First-principles data

first intermediate in the aqueous cleavage of the Zn-O bond of Zn(OH)(H2O)2-OZn(OH)(H2O)2 (a cluster model of an oxide of In, Ga, Zn or Sn, such as IGZO or ITO) by two HF, 3 further explicit waters, etchant at 1 mol/L, its parts already together, a path on which the metal first binds the new group; at this point: with the bond whole and a new group other than water on the metal / B3LYP-D4/C-PCM / Zn(central)–O(leaving) bond length 2.001 Å / new-bond length d(Zn–F) 1.912 Å / angle subtended at the central atom by the added group and the leaving group 111 deg
gaseous Zn(acac)2(C2H4), acac: acetylacetonato / PBE0-D3(BJ) / interatomic distance between the central zinc atom and the oxygen atom of the ligand 1.935 Å / interatomic distance between the central zinc atom and the carbon atom of the ligand 3.638 Å / partial charge on the central Zn from IAO population analysis 1.53 e / QTAIM charge on the central Zn 1.39 e
the first transition state in the aqueous cleavage of the Zn-O bond of Zn(OH)(H2O)2-OGa(OH)2(H2O) (a cluster model of an oxide of In, Ga, Zn or Sn, such as IGZO or ITO) by HF2⁻, 3 further explicit waters, etchant at 1 mol/L, a path on which the metal first binds the new group; at this point: Zn-F forms / B3LYP-D4/C-PCM / Zn(central)–O(leaving) bond length 1.982 Å / absolute value of the imaginary frequency 109 cm-1 / zinc–fluorine separation along the forming bond 2.569 Å / attack angle relative to the bond to the leaving group 68 deg
fourth transition state in the aqueous cleavage of the Zn-O bond of Zn(OH)(H2O)2-OGa(OH)2(H2O) (a cluster model of an oxide of In, Ga, Zn or Sn, such as IGZO or ITO) by oxalic acid, 3 further explicit waters, etchant at 1 mol/L, a path on which the metal first binds the new group; at this point: Zn-O breaks / B3LYP-D4/C-PCM / Zn(central)–O(leaving) bond length 2.750 Å / absolute value of the imaginary frequency 89 cm-1
intermediate in the aqueous cleavage of the Zn-O bond of Zn(OH)(H2O)2-OIn(OH)2(H2O) (a cluster model of an oxide of In, Ga, Zn or Sn, such as IGZO or ITO) by H3PO4, 3 further explicit waters, etchant at 1 mol/L, a path on which the metal first binds the new group; at this point: with the bond whole and a new group other than water on the metal / B3LYP-D4/C-PCM / Zn(central)–O(leaving) bond length 1.963 Å
the second transition state in the aqueous cleavage of the Zn-O bond of Zn(OH)(H2O)2-OZn(OH)(H2O)2 (a cluster model of an oxide of In, Ga, Zn or Sn, such as IGZO or ITO) by NH3, 3 further explicit waters, etchant at 1 mol/L, a path on which the metal first binds the new group; at this point: Zn-O breaks / B3LYP-D4/C-PCM / Zn(central)–O(leaving) bond length 2.622 Å / absolute value of the imaginary frequency 101 cm-1
gaseous Zn(O2CH)⁺, singlet, cation of: (formato)zinc / ωB97X-D3(BJ) / Zn–O interatomic distance (central atom to ligand) 1.956 Å / oxygen–zinc–oxygen angle 68 deg
the product complex of the gas-phase ligand exchange Pt(acac)2 + Zn(C2H5)2 → Pt(C2H5)(acac) + Zn(C2H5)(acac), singlet; acac: acetylacetonate / ωB97X-D3(BJ) / distance between the Zn and O atoms that become bonded in the reaction 1.99 Å / Mayer bond order of the Zn–O bond formed in the reaction 0.76